[r2SCAN meta-GGA] ZrIr [Cmcm], (101) surface plane: work function φ = 3.89 eV
[r2SCAN meta-GGA] PmIrSi2 [Cmcm], (001) surface plane: work function φ = 4.03 eV
[r2SCAN meta-GGA] LuZrN2 [R-3m], (10-14) surface plane: work function φ = 1.85 eV
[r2SCAN meta-GGA] Nd2MgNi2 [P4/mbm], (110) surface, no spin: work function φ = 3.14 eV
[r2SCAN meta-GGA] antiperovskite Ce3AlN [Pm-3m], (221) surface plane: work function φ = 2.90 eV
[r²SCAN+rVV10] Y2ReAl3 [P63/mmc], (21-30) surface plane: work function φ = 3.61 eV
[r2SCAN meta-GGA] V3W4Mo4 [C2/m], (510) surface plane: work function φ = 4.14 eV
[r2SCAN meta-GGA] HfTa2C3 [Immm], (103) surface: work function φ = 3.34 eV
[r2SCAN meta-GGA] C14 Mo2Co3Si, (21-30) surface plane: work function φ = 4.39 eV
[r2SCAN meta-GGA] ThFe3Al2 [P6/mmm], (11-21) surface plane: work function φ = 3.91 eV
[r2SCAN meta-GGA] B20 CoSi [P213], (210) surface, no spin: work function φ = 4.89 eV; vs expt.: CoSi (P213): work function 4.87 eV (polycrystal)
[r²SCAN+rVV10] Ca3AuN [Pm-3m], (211) surface plane: work function φ = 2.57 eV
[r²SCAN+rVV10] Bi5Cu4S10 [C2/m], (20-1) surface plane: work function φ = 5.15 eV
[r2SCAN meta-GGA] Ti8O2N3 [C2/m], (100) surface: work function φ = 4.52 eV
[r2SCAN meta-GGA] Ta2B [I4/m], (310) surface: work function φ = 4.05 eV
[r2SCAN meta-GGA] Mn3Fe2 [R-3m], (10-11) surface: work function φ = 4.04 eV